Calculated properties

With r²SCAN, we obtain for CuPd2Sn (P4/mmm) a cell volume per atom of 15.3 Å³ per atom.
With r²SCAN, we obtain for NaNbO3 (Pnma) an electron density-of-states effective mass of 1.6 m0, a N_c at 300 K of 5.3e+19 cm^-3, an E_CB2 − E_CB1 of 0.00 eV, an effective hole mass of 4.3 m0, a m_h* (DOS) of 14 m0 and an effective valence band density of states (300 K) of 1.3e+21 cm^-3.
Calculations on Ca3SrTe4 (Cmmm) with r2SCAN+rVV10 shifted to the HSE06 gap yield a theoretical blueshift of the absorption onset from the bandgap of 1.00 eV, a direct absorption edge (α = 10 μm⁻¹) of 3.42 eV, a direct absorption coefficient at 589 nm of 0.00 per μm and a photovoltaic efficiency limit of a 0.5 μm film from direct optical transitions of 1.6 %.
With r²SCAN, we obtain for RhIr5Al6 (Cmmm) a R at λ = 450 nm of 39 %, a R at λ = 550 nm of 43 %, a R at λ = 633 nm of 47 % and a R at λ = 650 nm of 48 %.
Calculations on CaCu5Ga7 (Imm2) with r²SCAN yield an imaginary part of the interband dielectric function at 0.5 eV of 98, an imaginary part of the interband dielectric function at 0.75 eV of 58, an imaginary part of the interband dielectric function at 1 eV of 53, an imaginary part of the interband dielectric function at 1.25 eV of 45, an imaginary part of the interband dielectric function at 1.5 eV of 47 and an imaginary part of the interband dielectric function at 2 eV of 32.
Calculations on AlPTe4 (P-42c) with r2SCAN+rVV10 yield a P–Te nearest-neighbor distance of 2.53 angstrom and an Al–Te nearest-neighbor distance of 2.62 angstrom.
With r²SCAN, we obtain for BiCa2O6Rh (P21/c) a formation energy per atom of -1.93 eV/atom.
Calculations on FeN4Pu2Sr (Cmcm) with r²SCAN yield a Fe–N nearest-neighbor distance of 1.94 angstrom, a Pu–N nearest-neighbor distance of 2.31 angstrom and a Sr–N nearest-neighbor distance of 2.74 angstrom.
With r2SCAN+rVV10, we obtain for CsCeFeSe3 (Cmcm) a V_zz(Cs) of 4.46 ×10²¹ V/m², a Cs quadrupolar asymmetry parameter η_Q of 0.88, a magnitude of e²qQ/h at the Cs site of 0.370 MHz, a highest zero-field quadrupole resonance frequency of the Cs nuclei of 0.073 MHz, a V_zz(Fe) of 13.6 ×10²¹ V/m² and a Fe quadrupolar asymmetry parameter η_Q of 0.72.
Calculations on SSeTlY (P-6m2) with r2SCAN+rVV10 yield a cell volume per atom of 27.1 Å³ per atom.
Calculations on C2GaHf4Zn (P-6m2) with r²SCAN yield a Hf–C nearest-neighbor distance of 2.26 angstrom, a Hf–Ga nearest-neighbor distance of 2.93 angstrom and a Hf–Zn nearest-neighbor distance of 2.96 angstrom.
With r²SCAN, we obtain for Cu2GaRu (P4/mmm) a V_zz(Cu) of 4.86 ×10²¹ V/m², a Cu quadrupolar asymmetry parameter η_Q of 0.74, a magnitude of e²qQ/h at the Cu site of 25.8 MHz, a highest zero-field quadrupole resonance frequency of the Cu nuclei of 14.0 MHz, a V_zz(Ru) of -8.86 ×10²¹ V/m² and a Ru quadrupolar asymmetry parameter η_Q of 0.00.